DFT results

Compound & Symmetry & System & Method & Remark & Mean phonon-defect scattering rate from the force-constant change alone (1.5 THz) [ns⁻¹] & Mean phonon-defect scattering rate from the force-constant change alone (2 THz) [ns⁻¹] & Mean phonon-defect scattering rate from the force-constant change alone (3 THz) [ns⁻¹] & Mean phonon-defect scattering rate from the force-constant change alone (4 THz) [ns⁻¹] & Mean phonon-defect scattering rate from the force-constant change alone (6 THz) [ns⁻¹] \\
\hline
β-Ga2O3 & C2/m & Ir_Ga, oct. Ga site, uncharged, defect conc. 1E20/cm³ & r²SCAN + T-matrix and Boltzmann transport & this method missed its lab check & 0.48 & 1.7 & 6.9 & 24 & 46 \\